Simulation summary

Ba2PbNb2O8 (R-3m, No. 166) by HSE06 => calculated density 5.930 g cm⁻³, nearest-neighbor distance averaged over all atoms 1.999 Å, cell parameter a 6.081 Å, unit-cell parameter c 20.87 Å, average bond length from Ba to its 4 closest atoms 2.655 Å, average bond length from Pb to its 4 closest atoms 2.692 Å
Mg4Pt4ZnIn3 (P-43m) by r2SCAN => calculated density 8.721 g cm⁻³, nearest-neighbor distance averaged over all atoms 2.691 Å, cell parameter a 6.258 Å, average bond length from In to its 4 closest atoms 2.730 Å, average bond length from Zn to its 4 closest atoms 2.653 Å
Ca3SO5 (Imm2) by HSE06 => calculated density 2.961 g cm⁻³, nearest-neighbor distance averaged over all atoms 1.804 Å, cell parameter a 4.579 Å, unit cell dimension b 12.98 Å, unit-cell parameter c 4.384 Å, mean nearest-neighbour distance of O 1.518 Å
Y2CrFe3Co2C2 (Fmmm) by PBEsol => calculated density 7.565 g cm⁻³, nearest-neighbor distance averaged over all atoms 2.103 Å, cell parameter a 7.771 Å, unit cell dimension b 7.782 Å, unit-cell parameter c 7.830 Å, average bond length from Fe to its 2 closest atoms 1.935 Å
Os3O6Br5Cl (Fmm2, No. 42) by r²SCAN+D3(BJ) => calculated density 5.973 g cm⁻³, nearest-neighbor distance averaged over all atoms 2.101 Å, cell parameter a 5.244 Å, unit cell dimension b 15.74 Å, unit-cell parameter c 14.85 Å, mean nearest-neighbour distance of Cl 2.341 Å
CoSbTe (P21/c, No. 14) by r2SCAN => calculated density 8.177 g cm⁻³, nearest-neighbor distance averaged over all atoms 2.532 Å, cell parameter a 6.499 Å, unit cell dimension b 6.218 Å, unit-cell parameter c 6.484 Å, lattice parameter β (conventional cell) 107.1 deg [lab value: CoSbTe (marcasite type, Pnnm): density = 8.11 g/cm³ (298 K, X-ray density)]
TaIrRhCo (P-1, No. 2) by r2SCAN => calculated density 16.16 g cm⁻³, nearest-neighbor distance averaged over all atoms 2.678 Å, average bond length from Ta to its 12 closest atoms 2.689 Å
In2Al5GaSe4S4 (Cm, No. 8) by HSE06+D3 => calculated density 3.698 g cm⁻³, nearest-neighbor distance averaged over all atoms 2.422 Å, cell parameter a 33.71 Å, unit cell dimension b 3.710 Å, unit-cell parameter c 6.426 Å, lattice parameter β (conventional cell) 101.0 deg